Relaxed structures from a DFT study of In on Ge's site next to interstitial F in Ge (Fd-3m); at the measured lattice

They can include metastable forms, forms that only their symmetry keeps from distorting, and reference structures, such as a clean host or a free molecule. Many lattices were held, and may come from another functional. Learned potentials proposed many of the starting structures, and made any amorphous part.

A supercell with the defect (1 F, 215 Ge and 1 In atoms), relaxed in r2SCAN:
217
Lattice="-16.9712 0.0001 0 -0.0001 16.9732 0 0 0 -16.9735" pbc="T T T"
Ge -16.258 0.72 -16.257
Ge -10.571 0.741 -16.257
Ge -4.946 0.7 -16.267
Ge -13.425 3.535 -16.262
Ge -7.785 3.523 -16.26
Ge -2.125 3.535 -16.264
Ge -5.005 6.315 -16.266
Ge -16.273 6.354 -16.273
Ge -10.603 6.359 -16.272
Ge -13.427 9.181 -16.294
Ge -7.774 9.193 -16.269
Ge -10.593 12.031 -16.264
Ge -4.948 12.013 -16.279
Ge -2.102 14.838 -16.271
Ge -7.768 14.855 -16.262
Ge -13.329 14.957 -16.244
Ge -2.245 9.061 -16.136
Ge -15.923 12.428 -15.925
Ge -6.361 2.112 -14.854
Ge -14.853 4.946 -14.857
Ge -3.548 4.942 -14.851
Ge -9.185 4.957 -14.852
Ge -12.022 7.776 -14.86
Ge -9.182 10.613 -14.853
Ge -6.353 13.429 -14.858
Ge -3.527 16.253 -14.861
Ge -12.006 2.134 -14.844
Ge -0.706 2.131 -14.844
Ge -0.723 7.725 -14.816
Ge -6.36 7.786 -14.849
Ge -14.828 10.561 -14.829
Ge -3.562 10.608 -14.824
Ge -12 13.45 -14.844
Ge -14.831 16.298 -14.835
Ge -9.182 16.27 -14.849
Ge -0.698 13.572 -14.695
Ge -13.42 0.727 -13.421
Ge -7.773 0.706 -13.43
Ge -2.132 0.714 -13.439
Ge -16.261 3.537 -13.425
Ge -10.599 3.549 -13.43
Ge -4.965 3.532 -13.436
Ge -2.13 6.327 -13.405
Ge -13.443 6.364 -13.443
Ge -7.786 6.379 -13.438
Ge -16.293 9.179 -13.426
Ge -10.614 9.201 -13.448
Ge -4.964 9.2 -13.41
Ge -13.43 12.033 -13.427
Ge -7.773 12.025 -13.432
Ge -2.114 12.016 -13.42
Ge -4.942 14.844 -13.441
Ge -10.595 14.859 -13.424
Ge -16.241 14.961 -13.326
Ge -14.84 2.135 -12.009
Ge -9.186 2.128 -12.022
Ge -3.548 2.124 -12.026
Ge -0.713 4.929 -12.003
Ge -12.02 4.962 -12.023
Ge -6.376 4.956 -12.032
Ge -14.858 7.773 -12.024
Ge -9.204 7.79 -12.029
Ge -3.539 7.773 -12.017
Ge -12.02 10.614 -12.023
Ge -6.377 10.607 -12.007
Ge -0.707 10.608 -12.002
Ge -14.843 13.449 -12
Ge -9.18 13.444 -12.016
Ge -3.529 13.442 -12.014
Ge -12.011 16.275 -12.013
Ge -6.356 16.263 -12.028
Ge -0.719 16.337 -11.961
Ge -16.254 0.74 -10.57
Ge -10.599 0.716 -10.6
Ge -4.956 0.707 -10.61
Ge -13.429 3.549 -10.599
Ge -7.779 3.541 -10.607
Ge -2.127 3.52 -10.601
Ge -16.273 6.356 -10.602
Ge -10.612 6.374 -10.61
Ge -4.962 6.357 -10.612
Ge -13.448 9.198 -10.615
Ge -7.795 9.195 -10.607
Ge -2.128 9.185 -10.597
Ge -16.265 12.029 -10.592
Ge -10.617 12.033 -10.616
Ge -4.955 12.026 -10.604
Ge -13.423 14.857 -10.594
Ge -7.77 14.859 -10.602
Ge -2.123 14.862 -10.594
Ge -12.018 2.128 -9.189
Ge -6.366 2.124 -9.197
Ge -0.711 2.131 -9.179
Ge -3.545 4.942 -9.203
Ge -14.848 4.956 -9.187
Ge -9.198 4.955 -9.201
Ge -12.027 7.789 -9.204
Ge -6.375 7.774 -9.204
Ge -0.709 7.772 -9.187
Ge -14.849 10.611 -9.186
Ge -9.214 10.612 -9.218
Ge -3.545 10.608 -9.194
Ge -12.015 13.444 -9.182
Ge -6.362 13.445 -9.191
Ge -0.709 13.446 -9.181
Ge -14.845 16.268 -9.184
Ge -9.187 16.272 -9.19
Ge -3.544 16.277 -9.189
Ge -13.429 0.705 -7.774
Ge -7.777 0.711 -7.777
Ge -2.127 0.717 -7.779
Ge -16.258 3.522 -7.782
Ge -10.607 3.541 -7.779
Ge -4.954 3.53 -7.779
Ge -2.131 6.349 -7.787
Ge -13.439 6.378 -7.782
Ge -7.784 6.359 -7.784
Ge -16.267 9.19 -7.774
Ge -10.604 9.194 -7.796
Ge -4.964 9.185 -7.79
Ge -13.433 12.023 -7.772
Ge -7.816 12.029 -7.815
Ge -2.135 12.024 -7.777
Ge -16.261 14.854 -7.767
Ge -10.603 14.859 -7.77
Ge -4.951 14.859 -7.775
Ge -14.849 2.11 -6.363
Ge -9.194 2.124 -6.369
Ge -3.54 2.121 -6.36
Ge -6.37 4.945 -6.373
Ge -0.711 4.922 -6.391
Ge -12.029 4.954 -6.377
Ge -14.847 7.786 -6.359
Ge -9.201 7.773 -6.377
Ge -3.542 7.769 -6.377
Ge -12.003 10.607 -6.38
Ge -6.424 10.6 -6.427
Ge -0.72 10.603 -6.37
Ge -14.854 13.428 -6.355
Ge -9.189 13.446 -6.366
Ge -3.541 13.444 -6.363
Ge -12.024 16.264 -6.358
Ge -6.362 16.272 -6.364
Ge -0.712 16.279 -6.376
Ge -10.611 0.71 -4.954
Ge -13.436 3.531 -4.963
Ge -7.779 3.53 -4.953
Ge -16.268 6.319 -4.996
Ge -10.613 6.357 -4.961
Ge -4.959 6.357 -4.957
Ge -13.407 9.202 -4.965
Ge -7.791 9.185 -4.963
Ge -2.136 9.183 -4.961
Ge -10.604 12.027 -4.956
Ge -5.045 12.028 -5.039
Ge -7.78 14.862 -4.95
Ge -2.11 14.865 -4.959
Ge -16.267 0.698 -4.946
Ge -4.946 0.7 -4.946
Ge -2.124 3.53 -4.947
Ge -16.279 12.013 -4.948
Ge -13.44 14.844 -4.943
Ge -3.66 10.61 -3.663
Ge -0.684 7.731 -3.593
Ge -14.817 10.613 -3.566
Ge -12.024 2.124 -3.546
Ge -6.356 2.122 -3.543
Ge -0.706 2.116 -3.535
Ge -14.847 4.941 -3.549
Ge -9.2 4.943 -3.547
Ge -3.536 4.955 -3.538
Ge -12.015 7.774 -3.54
Ge -6.375 7.769 -3.543
Ge -9.191 10.609 -3.547
Ge -12.009 13.446 -3.534
Ge -6.367 13.447 -3.543
Ge -0.724 13.436 -3.545
Ge -14.857 16.253 -3.528
Ge -9.19 16.279 -3.544
Ge -3.532 16.258 -3.533
Ge -2.31 12.069 -2.307
Ge -16.129 9.071 -2.235
Ge -13.438 0.712 -2.128
Ge -7.778 0.717 -2.127
Ge -2.119 0.699 -2.118
Ge -16.263 3.533 -2.125
Ge -10.599 3.519 -2.126
Ge -4.948 3.53 -2.122
Ge -13.403 6.324 -2.127
Ge -7.788 6.349 -2.129
Ge -2.127 6.374 -2.123
Ge -10.596 9.185 -2.127
Ge -4.961 9.181 -2.134
Ge -13.415 12.019 -2.115
Ge -7.779 12.024 -2.132
Ge -16.269 14.838 -2.102
Ge -10.594 14.863 -2.121
Ge -4.962 14.866 -2.11
In -1.103 10.194 -1.101
Ge -14.841 2.129 -0.707
Ge -9.176 2.129 -0.712
Ge -3.531 2.117 -0.707
Ge -11.997 4.928 -0.711
Ge -6.393 4.918 -0.714
Ge -0.716 4.947 -0.718
Ge -14.811 7.723 -0.723
Ge -3.601 7.722 -0.684
Ge -9.183 7.773 -0.709
Ge -11.998 10.609 -0.708
Ge -6.366 10.604 -0.722
Ge -9.18 13.446 -0.71
Ge -3.545 13.439 -0.725
Ge -14.694 13.569 -0.703
Ge -11.96 16.334 -0.718
Ge -6.374 16.281 -0.712
Ge -0.694 16.274 -0.696
F -0.217 11.928 -0.201
